Simulation summary

Within hybrid DFT (HSE06), CsRbAu2 in P4/mmm is found to have a calculated smallest direct gap of 1.767 eV.

Within hybrid DFT (HSE06), ordered Mg0.75Cd0.25O in P-43m is found to have a calculated smallest direct gap of 3.510 eV.